DFT results

Formula	Space group	Functional	Result
cesium sulfamate	Pnma, orthorhombic	DFT-r2SCAN	electron mass (along c) 0.49 m_e; electron mass (along b) 0.51 m_e; electron mass (along a) 0.59 m_e
Cs2LaTa6O3Br15	P-31c	r2SCAN+rVV10	electron mass (in the ab plane) 14 m_e; electron mass (along c) 1.4 m_e
La2AgBiS5	Pnma, orthorhombic	DFT-r2SCAN	electron mass (along b) 0.74 m_e; electron mass (along c) 3.5 m_e; electron mass (along a) 4.0 m_e
DyCuW2O8	P-1	DFT-r2SCAN	electron mass (at 18° from [011]) 1.1 m_e; electron mass (at 18° from c) 1.5 m_e; electron mass (at 6° from the normal to the bc plane) 6.2 m_e
YUSi2O8	I-4m2, tetragonal	r2SCAN+U	electron mass (in the ab plane) 24 m_e
CsPuSiS4	P-1, triclinic	r2SCAN+rVV10	electron mass (at 5° from [1−10]) 3.3 m_e
PbBe2(PO4)2	P21/c, monoclinic	DFT-r2SCAN	electron mass (at 13° from the normal to the ab plane) 1.9 m_e; electron mass (at 13° from a) 3.5 m_e; electron mass (along b) 4.6 m_e
rhombohedral sodium hexafluoroarsenate	-	DFT-r2SCAN	electron mass (in the ab plane) 1.0 m_e; electron mass (along c) 0.92 m_e
C8H12N2O6	P21/c	r2SCAN+rVV10	electron mass (along b) 2.9 m_e
zirconium pyrophosphate	P21/c, monoclinic	DFT-r2SCAN	electron mass (at 9° from a) 1.3 m_e; electron mass (at 9° from the normal to the ab plane) 2.4 m_e; electron mass (along b) 3.2 m_e
CmVO3	Pnma	r2SCAN+U	electron mass (along b) 1.9 m_e; electron mass (along a) 5.6 m_e; electron mass (along c) 6.4 m_e
Rb2MoBr5Cl	Fmm2	r2SCAN+U+rVV10	electron mass (along a) 0.90 m_e; electron mass (along c) 0.94 m_e
Rb2CrAgH6	P-3m1, trigonal	DFT-r2SCAN	electron mass (along c) 0.45 m_e
Na3GaH6	Cmc21	DFT-r2SCAN	electron mass (along c) 0.49 m_e; electron mass (along a) 1.0 m_e; electron mass (along b) 1.0 m_e
MgIn6Cl8	R-3, rhombohedral	r2SCAN+rVV10	electron mass (in the ab plane) 2.1 m_e; electron mass (along c) 0.96 m_e
RbAuPSe2S	C2/m, monoclinic	r2SCAN+rVV10	electron mass (along b) 0.19 m_e; electron mass (along c) 0.48 m_e; electron mass (normal to the bc plane) 1.6 m_e